First-principles data

r2SCAN+rVV10 gives a top Hf atom (originally bonded to 5 O) carrying 2 hfac (the surface has 2 H on its O atoms) on bare amorphous HfO2 (1.19 nm² cell) (remark: a state may be metastable; crowded by its periodic images; one patch of a glass that a learned potential made) an atomic charge of Hf from Bader analysis of 2.78 e, a total ligand charge by Bader partitioning of -1.60 e, a displacement of the Hf atom toward the vacuum of 0.28 Å, a shortest bond length between the Hf atom and the surface of 2.05 Å and a number of surface atoms still bonded to the Hf atom of 5.
r2SCAN+rVV10 gives a top Hf atom (originally bonded to 6 F) carrying 2 Cl (the surface has 2 F fewer) on HfF4(100) (1.52 nm² cell) (remark: a state may be metastable) an atomic charge of Hf from Bader analysis of 2.75 e, a total ligand charge by Bader partitioning of -1.21 e, a displacement of the Hf atom toward the vacuum of 0.07 Å, a shortest bond length between the Hf atom and the surface of 2.11 Å and a number of surface atoms still bonded to the Hf atom of 5.
r2SCAN+rVV10 gives a top Hf atom (originally bonded to already come out onto the surface, 6.3 Å from its site, and has 6 F) carrying 2 Me2amd (the surface has 2 F fewer; Me2amd = N,N'-dimethylacetamidinate) on HfO2(-111) (monoclinic, fluorinated surface, 18.3 F/nm²) (with surface reconstruction, 1.31 nm² surface cell) (remark: includes a rearrangement of the surface; the surface has many rebuilt forms, and lower ones may exist; the surface is metastable, as it has a lower form) an atomic charge of Hf from Bader analysis of 2.70 e, a total ligand charge by Bader partitioning of -0.98 e, a displacement of the Hf atom toward the vacuum of -0.10 Å, a shortest bond length between the Hf atom and the surface of 2.10 Å and a number of surface atoms still bonded to the Hf atom of 3.